{"formula": "orthorhombic W₅Ag₃ (100) surface", "sg": "#71", "case": "8.3 Å thick layer", "xc": "HSE06", "electron work function [eV]": 4.00}
{"formula": "tetragonal Pt₆AuGa", "sg": "#123", "case": "mercury replacing gold (Hg_Au), 1-in-4 replacement", "xc": "r2SCAN+SOC", "DOS near EF (about ±0.4 eV) [states/eV per atom]": 0.808}
{"formula": "tetragonal U₂Pt₂In (100) surface", "sg": "#127", "case": "3.8 Å thick layer", "xc": "PBEsol", "remark": "not the ground state", "electron work function [eV]": 3.58}
{"formula": "monoclinic RuAg₂S₂F₄", "sg": "#12", "xc": "r2SCAN+rVV10", "ΔHf [eV atom⁻¹]": -1.13}
{"formula": "Sc3In2Al3N8", "sg": "P3m1", "case": "neutral In vacancy (site 2 of 2), 48-atom cell", "xc": "DD-r2SCANH", "remark": "doubtful", "computed widest DOS gap near the Fermi level EF [eV]": 1.525}
{"formula": "orthorhombic Sc₂PdCuAl₄ (110) surface", "sg": "#38", "case": "8.8 Å thick layer", "xc": "PBEsol", "DOS near EF (about ±0.2 eV) [states/eV per atom]": 0.613}
{"formula": "monoclinic CsRbAgSb", "sg": "#11", "case": "neutral vacant antimony site (Va_Sb), 32-atom supercell", "xc": "PBEsol", "remark": "doubtful", "net magnetic moment of the simulation cell (spin only) [μ_B]": 0.250, "maximum local spin moment [μ_B]": 0.014}
{"formula": "tetragonal InAl₂BN₄", "sg": "#111", "case": "neutral vacant aluminum site (Va_Al), 64-atom supercell", "xc": "r²SCAN", "net magnetic moment of the simulation cell (spin only) [μ_B]": 3, "maximum local spin moment [μ_B]": 0.411}
{"formula": "tetragonal MgAuCu₂", "sg": "#123", "case": "neutral vacant magnesium site (Va_Mg), 32 atoms per supercell, pure elements as reference", "xc": "HSE06", "remark": "doubtful: it includes the strain energy of another functional's geometry", "E_form [eV]": 1.55}
{"formula": "tetragonal GaB₄P₄Sb", "sg": "#82", "case": "neutral antisite gallium on the antimony sublattice (Ga_Sb), 40 atoms per supercell, pure elements as reference", "xc": "PET-OMat-S (machine-learned potential)", "E_form [eV]": 0.83}
{"formula": "cubic BaBi₃", "sg": "#221", "xc": "PET-OMAD-S (machine-learned potential)", "cell volume per atom [Å^3/atom]": 32.4}
{"formula": "tetragonal Hf₃NbCN₂", "sg": "#107", "xc": "r²SCAN", "DOS near EF (about ±0.4 eV) [states/eV per atom]": 0.402}
{"formula": "orthorhombic thallium oxychloride (TlOCl)", "sg": "#59", "case": "sheet, 1-layer-thick film", "xc": "r2SCAN+rVV10", "IP [eV]": 7.83}
{"formula": "zinc-blende InSb", "sg": "F-43m", "case": "Pt substituting for In, 1 in 16", "xc": "LDA", "remark": "doubtful: it includes the strain energy of another functional's geometry", "substitution energy [eV]": 0.54}
{"formula": "In2Al5P4As3", "sg": "R3m", "case": "neutral In vacancy (site 2 of 2), 42-atom cell", "xc": "r²SCAN", "mean radial displacement of the defect's first coordination shell (positive outward) [Å]": -0.312, "maximum atomic displacement in the host lattice [Å]": 0.450}
{"formula": "Ga7Te10", "sg": "R32", "case": "Si substituting for Te (site 5 of 5), 1 in 20", "xc": "r2SCAN-L", "computed widest DOS gap near the Fermi level EF [eV]": 0.680, "computed energy gap between occupied and unoccupied states [eV]": 0.680}